Crystal, Space group, System, Functional, Energy relative to the unstrained cell [meV/atom], "Uniaxial stress, positive in tension [GPa]"
Gd2B3C2, Cmmm, +1.5% uniaxial strain along [001], CHGNet 0.3.0 (machine-learned potential), 1.262, 2.302